beta-Si$_3$N$_4$ (0001) (clean surface), Cl atom (bonded to Si of the surface) of the adsorbed product of the step HfCl4 → HfCl3* + Cl*, coverage 0.67 per nm² by PBEsol ΔSCF on r2SCAN+rVV10 geometries (remark: its lab check passed, but had no case like this; the surface is metastable, as it has a lower form; the product may have lower forms) => E$_B$(Cl 2p3/2) (adsorbate-free surface E$_{vac}$ = 0, calibrated to one experimental line) 204.35 eV
reaction Al(EtCp)I* → Al(EtCp)* + I* on Al/Ni-terminated NiAl(110) by rev-vdW-DF2 (remark: this method missed its lab check; no saddle was found on the path) => energy barrier of the proposed pathway from the adsorbed reactant 0.00 eV
gas-phase electron-impact dissociative ionization SiF$_2$ClI + e⁻ → F⁺ + SiFClI + 2e⁻ by PBE0-D3(BJ)//ωB97X-D3(BJ) (remark: not checked against measurements) => thermodynamic threshold energy at 0 K 23.75 eV
amorphous InGaZnO4 with 6.9 OH per nm², O atom (bonded to C; accepting an H bond from O) of intact adsorbed CO2, coverage 0.86 per nm² by r2SCAN ΔSCF on r2SCAN+rVV10 geometries (remark: its lab check passed, but had no case like this; one small patch, and a learned potential made the glass; the surface is metastable, as it has a lower form; at best metastable, as a reacted form is lower; a bond of the surface opens) => E$_B$(O 1s) (adsorbate-free surface E$_{vac}$ = 0, calibrated to one experimental line) 536.15 eV, O 1s chemical shift referenced to the substrate's own O 1s line 1.60 eV, initial-state term of ΔE$_B$(O 1s) relative to the substrate line -0.06 eV, core-hole screening contribution to the O 1s BE shift relative to the substrate signal 1.66 eV
CH$_3$OH on the (211) surface of rhodium by rev-vdW-DF2 => minimum adsorbate–surface O–Rh distance 2.23 angstrom, largest C-H bond length inside the adsorbate 1.10 angstrom, internal C-O bond length of the adsorbate 1.45 angstrom, internal O-H bond length of the adsorbate 0.99 angstrom
m-hafnia, Si–N complex (Si$_{\mathrm{Hf}}$–N$_{\mathrm{i}}$), charge +1 by r2SCAN meta-GGA => Bader charge of one Hf atom 3.1 Å from the defect center 2.65 e, Bader charge of one Hf atom 3.3 Å from the defect center 2.66 e, Bader charge of one Hf atom 3.4 Å from the defect center 2.67 e, Bader charge of one Hf atom 3.5 Å from the defect center 2.65 e, Bader charge of one Hf atom 3.7 Å from the defect center 2.64 e, Bader charge of one Hf atom 3.8 Å from the defect center 2.64 e
gas-phase dissociative ionization e⁻ + RhCp(CO)(OH2) → RhCp(CO)⁺ + H2O + 2 e⁻ by PBE0-D3(BJ)//ωB97X-D3(BJ) (remark: not checked against measurements) => thermodynamic threshold energy at 0 K 7.49 eV
gaseous CHFBrI, name: bromofluoroiodomethane by ωB97M-V//ωB97X-D3(BJ) => I 5p AO contribution to the ionized MO (vertical ionization) 84 %, Br 4p AO contribution to the ionized MO (vertical ionization) 15 %, root-mean-square (RMS) radius of the orbital from which the electron is removed in vertical ionization 1.9 angstrom
Pca2₁ ZrO$_2$ with 3.12% Sr on cation sites, compensated by vacancies on 1.56% of O sites, (001) film at -2% biaxial strain, one quasi-random Zr31SrO63 cell, single domain, axis 1 the long one and 3 along the polarization as counted from fluorite by r2SCAN meta-GGA (remark: not checked against measurements; functionals disagree widely) => e33 -0.78 C/m²
indium-doped wurtzite GaN (16.7% of cation sites), (0001) film at -1% biaxial strain, one quasi-random Ga40In8N48 cell by DFT-LDA (remark: not checked against measurements) => ε$_⊥$^S (static, E ⊥ c) 10.04, c-axis static dielectric constant, strain-clamped 11.25
surface reaction [W(CH$_3$C(CH$_2$)(CH$_3$)N)((CH$_3$)$_3$CN)]_ad → [W((CH$_3$)$_3$CN)]_ad + [CH$_3$C(CH$_2$)(CH$_3$)N]_ad on the (110) facet of W by harmonic transition-state theory on rev-vdW-DF2 (remark: this method missed its lab check on barriers; a ligand is bound by another atom than usual) => 200 °C forward rate constant, log10(k/s⁻¹) 5.2, 300 °C forward rate constant, log10(k/s⁻¹) 6.9, 400 °C forward rate constant, log10(k/s⁻¹) 8.0
amorphous TiO$_2$ film surface with an areal OH density of 4.1/nm², HfCl4 adsorbed on a full inhibitor layer of aniline (bound by aniline + OH* → C6H6N* + H2O; 2.7 per nm²), 1.46 nm² cell, gas at 10 Pa by transition-state theory on HSE06-D3(BJ)//r2SCAN+rVV10 (remark: not checked against measurements; one patch of a glass that a learned potential made; with estimated vibrations) => log10 of the fractional coverage of physisorbed or chemisorbed intact molecules in equilibrium with the gas at 250 °C, not counting reactions 0.0
c-silicon, substitutional Pb (PbSi), neutral, 1e20 defects/cm³ by PBEsol (partly with r2SCAN force constants) + T-matrix and Boltzmann transport (remark: the same calculation in r2SCAN missed its lab check) => lattice thermal conductivity κ$_L$ at 200 K 67.3 W/(m·K), lattice thermal conductivity κ$_L$ at 400 K 41.6 W/(m·K), lattice thermal conductivity κ$_L$ at 600 K 30.2 W/(m·K)
gas-phase reaction Mn(dmamp)2 → Mn(dmamp) + dmamp, dmamp: 1-dimethylamino-2-methyl-2-propoxo by a collision-limit estimate on ωB97M(2)//PBE0-D3(BJ) (remark: not checked against measurements; the functionals disagree widely) => common logarithm of an upper bound on the high-pressure-limit rate constant in s⁻¹ at 200 °C -26.0, common logarithm of an upper bound on the high-pressure-limit rate constant in s⁻¹ at 300 °C -17.7, common logarithm of an upper bound on the high-pressure-limit rate constant in s⁻¹ at 400 °C -11.8
AlN(0001) with 3/4 ML of F (1 ML = one per top-layer Al atom), surface Al atom (bonded to 3 N, and to Cl of the adsorbate; 1.7 Å below the adsorbate-free surface's top heavy atom; one of 2 alike) beside intact adsorbed HfCl4, coverage 1.00 per nm² by r2SCAN+rVV10 (remark: the slab has an unscreened polarization field; a bond of the surface opens) => length of the shortest aluminum–nitrogen bond 1.87 angstrom, longest Al–N bond 1.90 angstrom, Al–Cl(ads) bond length 2.30 angstrom
aqueous Sn(OH)$_3$-OSn(OH)$_3$ + HF$_2$⁻ reaction (Sn–O cleavage, SnO$_2$ cluster model), 1 further explicit water, etchant at 1 mol/L, a path on which the metal first binds the new group by ωB97M-V/SMD//B3LYP-D4 (remark: this method missed its lab check; includes the metal's uptake of water; the metal may hold too few waters; with so few waters the separated reactants lie too high, so the etchant seems too reactive; forms with a further bridge, which can be much lower, were left out) => electronic energy of the third intermediate relative to the separated reactants (with the bond whole and a new group other than water on the metal) -203.2 kJ/mol, ΔE$_{elec}$ of TS4 (Sn–O cleavage) vs. separated reactants -156.2 kJ mol⁻¹, electronic energy change from the isolated reactants to the product complex -162.3 kJ mol⁻¹